Simulation summary

Formula & Symmetry & Case & Functional & Remark & Result & lab value \\
\hline
SnBi2S2Te2 & I-4m2, #119 & - & PET-MAD-S 1.6 (machine-learned potential) & - & formation energy -0.18 eV per atom & - \\
HfVSe4 & Cmmm, #65 & uniaxial strain ∥ [100]: +3%, transverse dimensions constant & PBEsol & - & density of states within about 0.2 eV of the Fermi level 0.660 states/eV per atom; spin polarisation near the Fermi level 84.67 %; largest spin moment on one atom 1.225 μB; energy relative to the unstrained cell 10.21 meV/atom; uniaxial stress, positive in tension 4.560 GPa & - \\
zinc-blende CdS & - & - & LDA & doubtful: it includes the strain energy of another functional's geometry & energy relative to the wurtzite structure -0.12 meV/atom & - \\
rock-salt SrSe & Fm-3m & - & GW (G0W0@PBE) & - & calculated smallest direct gap 4.194 eV & smallest direct gap = 4.47 eV (NaCl type, single crystal, 2 K, direct gap at X point) \\
hcp Mg & P63/mmc & -2.4% biaxial strain in the (11-20) plane, other dimensions held & vdW-DF-cx & without LO-TO splitting & highest zone-center phonon frequency 288 cm⁻¹ & unstrained Mg (hcp, P63/mmc): highest zone-centre phonon = 7.23 THz, or 241 cm⁻¹ (290 K, Γ3+ mode, from force-constant fit to measured phonon data) \\
WAl2 & Fm-3m, #225 & cell parameters taken from TaAl2 & r2SCAN & - & mean distance to the nearest neighbour 2.700 Å; mean distance from the W site to its 8 nearest neighbours 2.700 Å & - \\
SiC & Cm & - & MACE-MPA-0 (machine-learned potential) & - & formation energy 0.39 eV per atom & SiC (phase not stated): formation enthalpy = -15 kcal/mol (298 K) \\
Nb7V & P2/m & +2.4% uniaxial strain along [010] & PBEsol & - & longest distance from Nb to its first shell of neighbours 3.305 Å; mean transverse strain -1.078 % & - \\
cubic PbTiO3 & Pm-3m & - & r2SCAN & - & calculated smallest direct gap 1.925 eV & - \\
Ta2NbAsO10 & Amm2, #38 & ε_biax = +1.5% in the (001) plane & PET-OMat-S+D3(BJ) (machine-learned potential) & - & volume 16.5 Å³ per atom & - \\
SrSnMoO6 & P312, #149 & - & PBE & - & volume 14.9 Å³ per atom & - \\
KMgSb & P4/nmm, #129 & ε_biax = -4.5% in the (110) plane & PBEsol & - & mean electron effective mass 0.28 electron masses & - \\
InAlPSb & P3m1 & on the lattice of InGaPSb & HSE06 & - & calculated band gap 0.00 eV & - \\
ordered Mg0.5Zn0.5O & P4/mmm, #123 & - & LDA+U & without LO-TO splitting & highest zone-center phonon frequency 520 cm⁻¹ & - \\
RuCo2NiSi8 & R3m & - & PBE & - & volume 13.5 Å³ per atom & - \\
Ti2N2Se & Cmc21, #36 & - & PBEsol & - & density 3.701 g/cm³; mean distance to the nearest neighbour 1.993 Å; lattice constant a 11.63 Å; lattice constant b 5.896 Å; lattice constant c 5.306 Å; mean distance from the Se site to its 2 nearest neighbours 2.417 Å & - \\